Simulation summary

scandium niobate (space group I4_1/a, #88) | RPA@r²SCAN | total energy with respect to the P-4m2 structure: -113.9 meV/atom